According to HSE06 on r²SCAN geometries, an O atom (bonded to 2 In and 1 Ga; 3.93 Å from the defect) at interstitial H (charge +1; as a hydroxyl; nearest metals Zn at 2.3 Å, Zn at 2.3 Å, Zn at 2.5 Å, In at 2.6 Å and Ga at 2.9 Å) in amorphous InGaZnO4 (remark: such values missed their lab check; a learned potential made the glass) has a ¹⁷O NMR quadrupolar coupling parameter C_Q of 3.82 MHz.